PET-OMat-S (machine-learned potential) run on AlBInP3 (Pmn21, #31) finished: elastic Debye temperature = 466.6 K
DFT-r2SCAN run on AuFeZn (P4/nmm, #129), (110) face, 8.3 Å thick layer finished: density of states within about 0.2 eV of the Fermi level = 0.559 states/eV per atom, spin polarisation near the Fermi level = -42.34 %, largest spin moment on one atom = 2.971 μB
DFT-r2SCAN run on Ge2Pd3SiTi3, (10-10) thin film, thickness t ≈ 11 Å (ordered-cell indices), Sn substitution at the outermost Ge sites finished: magnetic moment = 0.2 μB per atom
N12-SX run on AuO6Sc3 (P-1, #2), (100) face, 12.7 Å thick layer finished: ionization energy = 6.5 eV
r2SCAN+D3(BJ) run on Re2STe3 (P-1, #2), nanosheet, 1 ML finished: formation energy = -0.2 eV per atom
DFT-r2SCAN run on F6FeFr3 (Fm-3m, #225), (110) face, 13.5 Å thick layer finished: computed band gap = 2.6 eV
HISS run on Ca2Cu3Ge4Zn (P-4m2, #115), V_Ca⁰ defect, calculated in a cell of 30 atoms finished: density of states within about 0.4 eV of the Fermi level = 0.287 states/eV per atom
optB88-vdW run on Au4CuInSn6 (P1, #1), V_Sn⁰ defect (next to 4 Au and 2 Cu), calculated in a cell of 24 atoms finished: density of states within about 0.4 eV of the Fermi level = 0.422 states/eV per atom
DFT-HSE06 run on CaP2Pd2Sr (Pmm2, #25) (remark: doubtful: the cell's symmetry or starting geometry may have kept it from a lower structure) finished: shear modulus (Hill average) = 33.84 GPa, Young's modulus (Hill average) = 89.25 GPa
DFT-r2SCAN run on Au3BaGa2 (P6/mmm, #191), V_Ga⁰ defect, calculated in a cell of 36 atoms finished: density of states within about 0.4 eV of the Fermi level = 0.423 states/eV per atom
DFT-r2SCAN run on NbS3Te3W2 (Cm, #8) (remark: doubtful: it includes the strain energy of another functional's geometry) finished: formation energy = -0.6 eV per atom
HSE12 run on La2Sb (Pnma), (001) surface, 10.5 Å film finished: work function = 2.6 eV
DFT-r2SCAN run on Pt2PdIn4 (R-3m), (10-11) surface, 10.8 Å film finished: mean distance to the nearest neighbour = 2.702 Å, distance between the film's outermost nuclei = 8.983 Å, shortest distance between two atoms = 2.669 Å
DFT-HSE06 run on In2Li2STe3 (C2, #5) finished: computed widest gap near the Fermi level = 2.250 eV, computed gap between filled and empty levels = 2.250 eV
SevenNet-l3i5 (machine-learned potential) run on ScIr6Si4 (P-6m2), As substituting for Si (6-fold site), 1 in 12 finished: substitution energy = 1.1 eV
DFT-HSE06 run on EuFSbZn, (100) thin film, about 8 Å thick, with bismuth in place of the outermost antimony (remark: doubtful) finished: computed band gap = 0.6 eV
DFT (LDA) run on Ga6SSeTe4, V_Te⁰ defect (site 4 of 4) in a sheet, calculated in a cell of 60 atoms (remark: doubtful) finished: ionization energy = 5.5 eV
DFT-r2SCAN run on TaFeB4 (P6/mmm), neutral Fe-on-Ta antisite, 24-atom cell finished: density of states within about 0.4 eV of the Fermi level = 0.389 states/eV per atom, spin polarisation near the Fermi level = -48.64 %, net spin moment of the cell = 10.13 μB, largest spin moment on one atom = 3.140 μB
r2SCAN+rVV10 run on Co5Fe3 (P4mm, #99), Ga_Co defect (site 1 of 5), 1-in-20 replacement finished: density of states within about 0.4 eV of the Fermi level = 0.673 states/eV per atom, spin polarisation near the Fermi level = -59.94 %, net spin moment of the cell = 69.66 μB, largest spin moment on one atom = 3.037 μB
DFT-r2SCAN run on Co2MoRh2Ta3 (Fmm2, #42) finished: formation energy = -0.2 eV per atom
DFT-PBEsol run on B2V3 (P4/mbm, #127), (101) face, 6.6 Å thick layer finished: computed band gap = 0.0 eV; vs measured: bulk B2V3 (P4/mbm): band gap = 0 eV (metallic, no gap)
DFT-HSE06 run on FeSi-type AlPd finished: density of states within about 0.4 eV of the Fermi level = 0.232 states/eV per atom
MACE-MPA-0 (machine-learned potential) run on CoMo2Ni3Si6 (Pm, #6) finished: formation energy = -0.2 eV per atom
PET-OMAD-S (machine-learned potential) run on MgS2 (R-3m), (11-20) surface, 5.9 Å film finished: surface energy = 0.7 J/m²